Formula, Symmetry, System, Functional, Bader charge of the S atom (defect charge 0) [e]
alpha-NbO2, I41/a, "S on O's site, on the 16f site with 3 Nb neighbours at a mean 2.04 Å", r2SCAN, -0.95